First-principles data

MACE-MPA-0+D3(BJ) (machine-learned potential) predicts that neutral Va(I) in tetragonal Bi1 I1 La1 Na1 (space group P4/mmm) (32-atom simulation cell, with respect to the elemental phases) has a formation enthalpy of 3.7 eV.
r²SCAN+rVV10 gives neutral Va(S) (site 2 of 3) in orthorhombic ordered MoS1.5Se0.5 (space group Pmn2_1) (24-atom simulation cell, with respect to the elemental phases) (remark: doubtful: it includes the strain energy of another functional's geometry) a formation enthalpy of 3.3 eV.